| formula | symmetry | functional | computed E_gap [eV] |
|---|---|---|---|
| Cs2LiScF6 | Fm-3m | DD-r²SCANH with spin-orbit coupling | 12.3 |
| tetragonal K2Li4Te3 | P4/nmm, no. 129 | DD-r²SCANH with spin-orbit coupling | 3.9 |
| rhombohedral BaF6Pb | R-3m, no. 166 | HSE06 hybrid DFT | 5.3 |
| cubic Ba2NaNpO6 | Fm-3m, no. 225 | DD-r²SCANH with spin-orbit coupling | 3.8 |